At the r2SCAN level, cubic aluminum arsenide AlAs (space group F-43m) (in shear on (001) along [110], other stresses relaxed) shows a shear-induced dilatation at 1.4% shear strain of 0.0 %, a shear-induced dilatation at 3.5% shear strain of 0.0 %, a shear-induced dilatation at 7% shear strain of 0.0 %, a shear-induced dilatation at 10.5% shear strain of 0.0 %, a shear-induced dilatation at 14% shear strain of 0.0 % and a shear-induced dilatation at 17.5% shear strain of -0.1 %.

According to r2SCAN, In dissolved in orthorhombic molybdenum carbide Mo2C (space group Pbcn) (rich limits set by the pure elements or spontaneous vacancies, ignoring other compounds) (remark: not checked against measurements) has a Mo-rich equilibrium activation enthalpy of interstitial diffusion, with its most stable site as the zero of energy of 5.74 eV and a C-rich equilibrium activation enthalpy of interstitial diffusion, with its most stable site as the zero of energy of 5.99 eV.

According to rev-vdW-DF2, CH3CH2I* → CH2CH2I* + H* on Ru(0001) already carrying 2.0 × 10¹⁴ CH2CHCHCH2/cm² (1.02 nm² cell) (remark: this method missed its lab check on clean surfaces' barriers; an adsorbed state may be short-lived; the saddle is mainly another motion than the bond's breaking; further bonds break past the saddle; the top lies below the separated reactants or products) has an activation energy of the reverse reaction from the separately adsorbed products of -0.07 eV.

According to PBEsol, the band of the Si-N stretch of NH2 bonded to Si (2 modes per cell) at the reacting site after the step N-H* + Hf(NMe2)4 → N-Hf(NMe2)3* + HNMe2 on β-Si3N4(10-10) with 4.5 NH2 and 4.5 NH per nm² (1.3 nm² cell) (remark: such values missed their lab check in r2SCAN+rVV10; the product may have lower forms) has an intensity-weighted centroid of the harmonic frequencies of 798 cm⁻¹.

According to HSE06, a silicon–chlorine defect pair (Si_{Al}–Cl_{O}) in α-Al2O3 (charge +1, spin 1/2, about C1 symmetry, nucleus: O with 1 Si at 1.72 Å and 3 Al at 1.89 to 2.15 Å, 1.72 Å from the atom with the most spin) (remark: this charge is never the stable one) has an isotropic hyperfine interaction with the oxygen-17 nucleus of -66.8 MHz, a ¹⁷O anisotropic hfi parameter (A∥ − a)/2 of -6.97 MHz, an integrated spin magnetization in the atom's Voronoi volume of 0.044 electrons, a site-projected net spin of s character (PAW sphere) of 0.007 electrons and a Np↑ − Np↓ in the atom's PAW sphere of 0.029 electrons.

At the r2SCAN level, an O atom (neighbours Ga at 1.89 Å (which has 3 O), In at 2.12 Å (5 O), In at 2.24 Å (6 O), In at 2.61 Å (6 O); 3.39 Å from the defect) at an O vacancy with one H 2.0 Å away (charge 0; as H on metal; the missing O was bonded to 1 In, 1 Ga and 1 Zn; the metals nearest to the vacant site are Ga at 1.7 Å, In at 2.3 Å, Zn at 2.6 Å, Zn at 2.9 Å and Ga at 3.4 Å) in a-In–Ga–Zn–O with cation ratio In:Ga:Zn = 2:1:1 (remark: not checked against measurements; a learned potential made the glass; this form is never the stable one in HSE06) shows a ¹⁷O isotropic hyperfine coupling constant of -20.8 MHz, a smallest-magnitude principal value of the ¹⁷O hyperfine tensor of -11.3 MHz, an intermediate-magnitude principal value of the ¹⁷O hyperfine tensor of -11.8 MHz and a principal ¹⁷O HFCC (largest in magnitude) of -39.5 MHz.

At the transition-state theory on RPBE with PBEsol's prefactor level, a single Cr adatom at a square-microfacet (A-type) step on the Rh(111) surface (remark: the same calculation in r2SCAN+rVV10 missed its lab check on barriers) shows a terrace diffusion hop rate per path at 25 °C of 3.3e+10 s⁻¹ and a terrace diffusion hop rate per path at 100 °C of 8.2e+10 s⁻¹.

At the RPBE on r2SCAN geometries level, vacancy-mediated migration of silver in cubic Ru-Ti compound RuTi (space group Pm-3m) (on Ru's site, paired with a vacancy of Ru, rich limits set by the pure elements or spontaneous vacancies, ignoring other compounds) (remark: the same calculation in r2SCAN missed its lab check; an upper bound; diffusion in real samples may be far faster) shows an activation energy of diffusion with equilibrium vacancies, Ru-rich of 6.09 eV and an activation energy of diffusion with equilibrium vacancies, Ti-rich of 4.61 eV.

According to r2SCAN, an O atom (bonded to 4 In; 3.42 Å from the defect) at interstitial H (charge -1; as a hydroxyl; nearest metals In at 2.5 Å, In at 2.7 Å, In at 2.7 Å, In at 2.7 Å and In at 2.8 Å) in amorphous In-Ga oxide (In:Ga = 2:1) (remark: not checked against measurements; a learned potential made the glass; metals trap two of the electrons, and in HSE06 such forms are almost never as stable as charge +1; includes a lasting rearrangement of the glass; without the cell's charged background, about 0.2 eV higher per unit of positive charge; with the core hole its sign may differ) has an initial-state O 1s binding energy relative to the average for oxygen in the defect-free film of 0.19 eV and an initial-state O 1s core-level binding energy shift relative to the same atom in the defect-free structure of -0.07 eV.

According to PBEsol ΔSCF on r2SCAN+rVV10 geometries, a C atom (in C4H10AlO; bonded to 3 H and C; one of 2 alike) of reacted AlMe2(OiPr) (split into C4H10AlO (on Al and N) and CH3 (on Al)) on AlN(10-10) (clean surface) (coverage 0.59 per nm²) (remark: its lab check passed, but had no case like this; other products may be lower) has a binding energy Eb of the carbon 1s level with respect to the vacuum level of the surface without adsorbates (calibrated to one measured line) of 289.76 eV.

According to r2SCAN with HSE06 band edges + a polaron self-interaction correction, sodium on the scandium site in cubic Sc2O3 (on the 8a site with 6 O neighbours at a mean 2.12 Å) (remark: a charge may not be stable) has an E_ZPL (electron capture, initial charge -1) of 4.41 eV, a Franck–Condon shift for electron capture at charge -1 of 1.14 eV, an average phonon energy for electron capture in charge state -1 of 60 meV, a lower bound on the Huang–Rhys factor S for electron capture in charge state -1 of 19.1, a classical NMP barrier (e⁻ capture, initial charge state -1) of 2.36 eV and a luminescence band width at 300 K for capture of an electron by the defect with charge -1 of 0.68 eV.

At the r2SCAN level, an O atom (bonded to 3 In and 1 Zn; 3.52 Å from the defect) at interstitial H (charge -1; as a hydroxyl; nearest metals Zn at 2.4 Å, In at 2.6 Å, Ga at 2.6 Å, In at 2.7 Å and In at 2.9 Å) in a-In–Ga–Zn–O with cation ratio In:Ga:Zn = 3:1:1 (remark: not checked against measurements; a learned potential made the glass; metals trap two of the electrons, and in HSE06 such forms are almost never as stable as charge +1; includes a lasting rearrangement of the glass; without the cell's charged background, about 0.2 eV higher per unit of positive charge; with the core hole its sign may differ) shows an initial-state O 1s binding energy relative to the average for oxygen in the defect-free film of -0.07 eV and an initial-state O 1s core-level binding energy shift relative to the same atom in the defect-free structure of 0.14 eV.

At the r2SCAN level, cerium on the aluminum site in MgAl2O4 spinel shows a Bader charge on Ce for defect charge state q = +1 of 2.31 e, a Bader charge on Ce for defect charge state q = 0 of 1.99 e and a Bader charge on Ce for defect charge state q = -1 of 1.55 e.

At the HSE06 ΔSCF level, a Si atom (bonded to 1 H at 1.47 Å, 3 O at 1.71 to 1.75 Å and 1 N at 1.89 Å; bonded to the added H; 2.4 Å into the amorphous SiO2 from the interface at the Si face (0001) of 4H-SiC) at interstitial H (charge -1; 2.1 Å into the amorphous SiO2 from the interface at the Si face (0001) of 4H-SiC) in a stack of 4H-SiC with a nitrided SiO2 dielectric on its polar faces (remark: atoms' shifts narrowly missed their lab check; one small model of the interface; the frozen core made Si's shifts 12% too large in test molecules; includes this model's interface dipole) shows a Si 2p XPS chemical shift from the mean binding energy in the defect-free 4H-SiC interior of 0.23 eV.

At the r2SCAN level, Cr on Ti's site in rutile TiO2 (space group P42/mnm) (net spin 2 μB at charge 0 and 3 μB at charge -1) (remark: depends on the cell's size; such energies were too low in their lab check) shows a vertical emission energy for radiative capture of an electron by the defect in charge state 0 of 0.67 eV.

According to r2SCAN+rVV10, Gd-doped polar orthorhombic Hf0.75Zr0.25O2 (Pca2₁) with Gd on 12.5% of cation sites and charge-compensating vacancies on 3.12% of O sites (stress-free, one quasi-random Hf21Zr7Gd4O62 cell, single domain, axis 1 the long one and 3 along the polarization as counted from fluorite) (remark: not checked against measurements) has an elastic stiffness constant C44 of 78 GPa, an elastic stiffness constant C55 of 63 GPa and an elastic stiffness constant C66 of 102 GPa.